Calculated properties

Task: estimate the r2SCAN+U result for AlTi15O32 in Amm2.
Answer: crystal density 3.82 g/cm³ and energy above the convex hull of competing phases 31 meV atom⁻¹

Task: estimate the r2SCAN+rVV10 result for MgIn10Se10S6 in P2/m.
Answer: crystal density 5.31 g/cm³, energy above the convex hull of competing phases 26 meV atom⁻¹ and E_coh 3.48 eV/atom

Q: What does DFT-r2SCAN give for CsPd2Rh2O8 in C2/m?
A: The crystal density is 6.99 g/cm³, the energy above the convex hull of competing phases is -6 meV atom⁻¹, the E_coh is 4.16 eV/atom and the density of states at the Fermi level is 0.19 per eV per atom.

Task: estimate the r2SCAN+rVV10 result for InGeSe3 in P-31m.
Answer: crystal density 5.50 g/cm³, energy above the convex hull of competing phases -41 meV atom⁻¹ and E_coh 3.48 eV/atom

Q: What does DFT-r2SCAN give for HfSiAs in Pnma?
A: The crystal density is 8.81 g/cm³, the energy above the convex hull of competing phases is 61 meV atom⁻¹, the E_coh is 5.34 eV/atom and the density of states at the Fermi level is 0.39 per eV per atom.

Q: What does DFT-r2SCAN give for NdTmO2Te in I4mm?
A: The crystal density is 7.95 g/cm³ and the energy above the convex hull of competing phases is 20 meV atom⁻¹.

Q: What does DFT-r2SCAN give for GdTi4C2O4 in P2/c?
A: The crystal density is 5.75 g/cm³, the energy above the convex hull of competing phases is 30 meV atom⁻¹, the E_coh is 6.95 eV/atom and the density of states at the Fermi level is 0.27 per eV per atom.

When Li2ZrCl6 (phase not stated) is measured, the density is 2.5 g/cm³ (298 K).
Q: What does r2SCAN+rVV10 give for LZC in P4_2/mnm?
A: The crystal density is 2.65 g/cm³, the energy above the convex hull of competing phases is 13 meV atom⁻¹ and the E_coh is 4.05 eV/atom.